Simulation summary

1. Si (space group Fd-3m), S on Si's site at the 90° Shockley partial, Burgers vector 1/6⟨112⟩, line along ⟨110⟩, glide plane (111), core structure: glide set, with the single-period reconstruction, one defect per 15.4 Å of line: r2SCAN shortest interatomic distance to S at the core in charge state 0 2.29 Å, Löwdin charge on S at the dislocation core in charge state 0 -0.10 e, distance of the lowest-energy site from the dislocation core centre, charge state 0 1.4 Å, ΔV/V (Voronoi) of its most favorable site in the clean core (q = 0) 0.0 %